Simulation summary

Calculations on Se substituting for N in CuBC4N4 (space group P-43m) (12.5% Se) with HSE (remark: doubtful: the cells may differ in a second way, such as a distortion that only some of them made, so their differences needn't come from the stated change) yield a theoretical largest spacing between adjacent energy levels near the Fermi level of 1.802 eV and a theoretical energy separation between the highest filled and lowest empty states of 1.802 eV.
With r2SCAN+D3(BJ), we obtain for Ca₂Rh₂SnSiN₂ (space group P2₁/m, monoclinic) an average volume per atom of 17.0 Å³/atom.
With GGA-PBEsol, we obtain for Ru substituting for W in scheelite-type BaWO4 (space group I41/a) (25% Ru) a net magnetic moment of the simulation cell (spin only) of 2 Bohr magnetons and a max. atomic spin moment m_s of 0.863 Bohr magnetons.
With PET-OMAD-S (machine-learned potential), we obtain for a neutral yttrium vacancy (14-fold site) in Y₃Si (space group Pnma, orthorhombic) (32-atom cell, Y-rich) an E_f of 2.30 eV.